| formula | symmetry | system | method | remark | result |
|---|---|---|---|---|---|
| thortveitite-type In<sub>2</sub>Si<sub>2</sub>O<sub>7</sub> | - | neutral Si vacancy defect (Vac<sub>Si</sub>), 33-atom cell | GGA-PBEsol | doubtful | net spin moment of the cell 4 μB; largest spin moment on one atom 0.855 μB |
| B2AlN3 | P3m1 | Si substituting for B (site 2 of 4), 6.25% Si | GGA-PBE | doubtful | net spin moment of the cell 0.130 μB; largest spin moment on one atom 0.018 μB |
| bixbyite In<sub>2</sub>O<sub>3</sub> | Ia-3 | In-site Cd (Cd<sub>In</sub>) (site 2 of 2), 1 in 16 | LDA | - | net spin moment of the cell 1 μB; largest spin moment on one atom 0.117 μB |
| Ba2ScTaO6 | P4/mmm | neutral O vacancy (next to 2 Sc), 30-atom cell | GGA-PBEsol | doubtful: the moment doesn't fit the electron count, so bands are partly filled on this k-mesh | net spin moment of the cell 1.035 μB; largest spin moment on one atom 0.081 μB |
| Ruddlesden-Popper Ba2PbO4 | I4/mmm | F substituting for O (2-fold site), 25% F | LDA | doubtful | net spin moment of the cell 0.000 μB; largest spin moment on one atom 0.000 μB |
| ordered In<sub>0.25</sub>Ga<sub>0.75</sub>Se | P3m1 | In-site Zn (Zn<sub>In</sub>), 1 in 4 | PBE+D3(BJ) | doubtful | net spin moment of the cell 0.170 μB; largest spin moment on one atom 0.008 μB |
| RbSn2P3O12 | R-3 | In substituting for Sn (site 2 of 2), 1 in 4 | MS2 | - | net spin moment of the cell 1 μB; largest spin moment on one atom 0.048 μB |
| Pb<sub>2</sub>ZrTiO<sub>6</sub> | Pmm2 | O-site N (N<sub>O</sub>) (next to 2 Zr), 16.7% N | GGA-PBE | - | net spin moment of the cell 0.966 μB |
| Si | P-3m1 | neutral monovacancy (Vac<sub>Si</sub>), 36-atom cell | GGA-PBE | doubtful | net spin moment of the cell 0.500 μB; largest spin moment on one atom 0.101 μB |
| La2Y2Lu2O9 | P3m1 | N substituting for O (next to 3 La and 1 Lu), 1 in 27 | r²SCAN | - | net spin moment of the cell 1 μB; largest spin moment on one atom 0.556 μB |
| ScInN2 | P-1 | neutral Sc vacancy (site 1 of 2), 24-atom cell | LDA | doubtful: the moment doesn't fit the electron count, so bands are partly filled on this k-mesh | net spin moment of the cell 1.77 μB; largest spin moment on one atom 0.272 μB |
| β-Si<sub>3</sub>N<sub>4</sub> | P6<sub>3</sub>/m | neutral Si vacancy defect (Vac<sub>Si</sub>), 28-atom cell | GGA-PBEsol | doubtful: the moment doesn't fit the electron count, so bands are partly filled on this k-mesh | net spin moment of the cell 3.473 μB; largest spin moment on one atom 0.653 μB |
| WVS₂Te₂ | P3m1, trigonal | I dopant on a Te site (next to 3 V), on 1 of 8 sublattice sites | LDA | - | net spin moment of the cell 1.002 μB; largest spin moment on one atom 0.217 μB |
| 4H-ZnS | P6<sub>3</sub>mc | Zn-site In (In<sub>Zn</sub>) (site 1 of 2), 6.25% In | B3LYP | doubtful | net spin moment of the cell 0.499 μB; largest spin moment on one atom 0.094 μB |
| Mg<sub>3</sub>Cd<sub>2</sub>ZnSe<sub>6</sub> | Cm | Se-site P (P<sub>Se</sub>) (site 5 of 6), 8.33% P | GGA-PBEsol | doubtful | net spin moment of the cell 0.333 μB; largest spin moment on one atom 0.101 μB |
| ordered In<sub>0.5</sub>Al<sub>0.5</sub>N | P3m1 | N-site C (C<sub>N</sub>) (next to 4 Al), 25% C | LDA | doubtful | net spin moment of the cell 0.173 μB; largest spin moment on one atom 0.146 μB |
| half-Heusler ScAuSn | F-43m | neutral Sn-on-Au antisite defect (Sn<sub>Au</sub>), 24-atom cell | GGA-PBEsol | doubtful: the moment doesn't fit the electron count, so bands are partly filled on this k-mesh | net spin moment of the cell 0.750 μB; largest spin moment on one atom 0.057 μB |
| SnGe<sub>2</sub>Si<sub>3</sub>N<sub>8</sub> | C2 | Si-site In (In<sub>Si</sub>) (site 1 of 2), 1 in 6 | mBJ | - | net spin moment of the cell 1 μB; largest spin moment on one atom 0.498 μB |
| ordered Mg<sub>0.2</sub>Zn<sub>0.8</sub>O | Cm | O-site N (N<sub>O</sub>) (site 1 of 5), 1 in 15 | rSCAN | - | net spin moment of the cell 1 μB; largest spin moment on one atom 0.372 μB |
| AgZn<sub>2</sub>InSe<sub>4</sub> | P1 | neutral Zn vacancy defect (Vac<sub>Zn</sub>) (site 1 of 2), 32-atom cell | GGA-PBE | doubtful | net spin moment of the cell 0.388 μB; largest spin moment on one atom 0.048 μB |
| GaS | - | Ga-site Cd (Cd<sub>Ga</sub>) in a sheet, 1 in 18 | GGA-PBEsol | - | net spin moment of the cell 1 μB; largest spin moment on one atom 0.104 μB |
| NaCrSe<sub>2</sub> | R-3m | neutral Na vacancy defect (Vac<sub>Na</sub>), 28-atom cell | AM05 | - | net spin moment of the cell 20.01 μB; largest spin moment on one atom 3.003 μB |
| MgZnSi<sub>2</sub>N<sub>4</sub> | P2<sub>1</sub> | neutral Si-on-N antisite defect (Si<sub>N</sub>) (site 2 of 4), 32-atom cell | r²SCAN | - | net spin moment of the cell 1 μB; largest spin moment on one atom 0.153 μB |
| HfZrO4 | P-4m2 | neutral Zr vacancy, 24-atom cell | GGA-PBE | - | net spin moment of the cell 4 μB; largest spin moment on one atom 0.643 μB |
| IrCoCuAl<sub>3</sub> | P4mm | neutral Co-on-Al antisite defect (Co<sub>Al</sub>) (next to 6 Al, 4 Co and 4 Ir), 24-atom cell | LDA | doubtful | net spin moment of the cell 3.774 μB |
| GaAl<sub>3</sub>In<sub>2</sub>N<sub>6</sub> | P3m1 | Ga-site Cd (Cd<sub>Ga</sub>), 1 in 4 | PBEsol+D3(BJ) | doubtful | net spin moment of the cell 0.232 μB; largest spin moment on one atom 0.025 μB |
| beta-GaSe | P6<sub>3</sub>/mmc | Ga-site Ge (Ge<sub>Ga</sub>), under -0.8% of biaxial strain in the (0001) plane, 1 in 16 | PBE+D3(BJ) | doubtful: the moment doesn't fit the electron count, so bands are partly filled on this k-mesh | net spin moment of the cell 0.556 μB; largest spin moment on one atom 0.066 μB |
| α-Na<sub>2</sub>MoO<sub>4</sub> | - | Mo-site vanadium, 1 in 8 | GGA-PBEsol | - | net spin moment of the cell 1 μB; largest spin moment on one atom 0.196 μB |
| ZnNi3O4 | R-3m | neutral O vacancy (next to 4 Ni and 2 Zn), 32-atom cell | GGA-PBEsol | - | net spin moment of the cell 0.000 μB; largest spin moment on one atom 1.284 μB |
| InGaAlP<sub>3</sub> | P3m1 | neutral P vacancy defect (Vac<sub>P</sub>) (next to 3 Al and 1 Ga), 36-atom cell | PBE+D3 | doubtful | net spin moment of the cell 0.333 μB; largest spin moment on one atom 0.106 μB |
| rock-salt RbBr | Fm-3m | neutral Br vacancy, 32-atom cell | GGA-PBEsol | doubtful | net spin moment of the cell 0.999 μB |
| L-SbOF | Pnma | F-site Se (Se<sub>F</sub>), 1 in 8 | PBE+D3(BJ) | - | net spin moment of the cell 1 μB; largest spin moment on one atom 0.383 μB |